formula  space group  system  method  remark  result
Cd₂B₂O₅  #2  point defect Va_Cd, 2i site at (0.23, 0.35, 0.09)  r2SCAN with HSE06 band edges  further charges may be stable  free-to-bound emission linewidth at 300 K (electron capture in charge state -1) 0.77 eV
Mg₅Ga₂  #72  Va_Mg migration, path: the easiest  r2SCAN on a learned potential's paths  -  migration energy 0.47 eV
Ca₂CoIrO₆(010) surface  #14  terminated by O over O, pattern: 1 of 2 that end so, from the bulk band edges  hybrid DFT (HSE06)  -  ionization potential (IP) 6.76 eV
3R-WSe₂  -  point defect Va_W[0], W-rich growth conditions  r2SCAN+rVV10  -  formation energy 5.44 eV
TiAs(101̄1) surface  #194  terminated by half a plane of As over As and Ti  DFT (r2SCAN)  -  perpendicular relaxation of the outermost arsenic atoms away from the slab's central plane 0.06 Å
orthorhombic Y2TiO5  Pnma  neutral Ti vacancy, Ti-rich  DFT (r2SCAN)  -  change in total magnetization 0.0 μB
Sr₂CaIrO₆(101̄) surface  #14  terminated by O over O and O, from the bulk band edges  DFT (r2SCAN)  -  ionization potential (IP) 5.39 eV
Sr₃(BO₃)P  #194  point defect Va_Sr[0], 4f position, fractional coordinates 1/3, 2/3, 0.6, strontium-rich environment  DFT (r2SCAN)  -  formation energy before relaxation 6.56 eV